Computed values

When ordered ScGa$_{0.8}$Al$_{0.2}$ in P4/mmm, #123 is calculated with r²SCAN, the density of electronic states at ε$_F$ is 0.39 per eV per atom.

When VMn$_2$Al$_3$ in P4mm, #99 is calculated with r²SCAN, the density of electronic states at ε$_F$ is 0.39 per eV per atom.

We ran r²SCAN on Y$_2$Ni$_4$IrGe$_3$ in P-4m2, #115 and found that its abs. cross section per particle volume (small sphere in water, 400–700 nm) is 20 μm²/μm³ and its abs. cross section per particle volume (small sphere in water, 700–1350 nm) is 6.0 μm²/μm³.

We ran r²SCAN on LaMgNi2As2 in P-3m1 and found that its closest Ni–As contact distance is 2.41 angstrom, its closest Mg–Ni contact distance is 2.66 angstrom and its closest La–As contact distance is 3.11 angstrom.

We ran r²SCAN on La5NiSn2 in Pbam and found that its elastic stiffness constant C$_{11}$ is 56.5 GPa, its elastic stiffness constant C$_{12}$ is 30.9 GPa, its elastic stiffness constant C$_{13}$ is 44.5 GPa, its elastic stiffness constant C$_{22}$ is 75.3 GPa, its elastic stiffness constant C$_{23}$ is 42.2 GPa and its elastic stiffness constant C$_{33}$ is 92.5 GPa.

We ran r²SCAN on Zr3Ni5 in P4/mmm and found that its plasma frequency ω$_p$ is 3.47 eV, its v$_F$,rms is 3.47 ×10⁵ m/s, its ρ·λ is 15.7 ×10⁻¹⁶ Ω m², its minimum unscreened plasma frequency is 2.75 eV, its maximum Drude plasma frequency is 3.78 eV and its resistivity–mean free path product along the best axis is 13.3 ×10⁻¹⁶ Ω m².

We ran r²SCAN on SrZn$_2$Ga$_5$ in Immm, #71 and found that its interband contribution to ε$_2$ at 0.5 eV is 40, its interband contribution to ε$_2$ at 0.75 eV is 40, its interband contribution to ε$_2$ at 1 eV is 67, its interband contribution to ε$_2$ at 1.25 eV is 83, its interband contribution to ε$_2$ at 1.5 eV is 61 and its interband contribution to ε$_2$ at 2 eV is 37.

When recoil-free γ-ray resonance absorption by antimony-121 in Pd$_7$BiSb$_2$ in I4/mmm, #139 is calculated with r²SCAN, the Sb isomer shift δ (vs. InSb) is 1.70 mm/s, the Mössbauer quadrupole coupling of antimony is 2.06 mm/s, the V$_{zz}$(Sb) is -4.70 ×10²¹ V/m² and the EFG asymmetry parameter η at the Sb site is 0.00.